α-quartz silica (space group P3$_2$21), interstitial silicon, charge +1, spin 1/2, about C1 symmetry, nucleus: O with 2 Si at 1.61 to 1.63 Å, part of the defect, 5.36 Å from the atom with the most spin by HSE06 (remark: the state is in doubt) -> isotropic hyperfine parameter a for ¹⁷O -0.15 MHz, ¹⁷O anisotropic hfi parameter (A∥ − a)/2 -0.11 MHz, oxygen-17 quadrupole coupling constant (QCC) -4.75 MHz, EFG asymmetry (V$_{xx}$ − V$_{yy}$)/V$_{zz}$ 0.48, ∫(ρ↑ − ρ↓) dV over the atom's Voronoi cell 0.000 electrons
m-hafnium oxide, cobalt substitutional on hafnium, charge -2, spin 3/2, about C1 symmetry, nucleus: O with 2 Hf at 1.97 to 2.06 Å and 1 Co at 2.06 Å, 2.06 Å from the atom with the most spin by DD-PBE0 on HSE06 geometries -> isotropic hyperfine parameter a for ¹⁷O -13.1 MHz, ¹⁷O anisotropic hfi parameter (A∥ − a)/2 -2.47 MHz, oxygen-17 quadrupole coupling constant (QCC) 0.58 MHz, ∫(ρ↑ − ρ↓) dV over the atom's Voronoi cell 0.043 electrons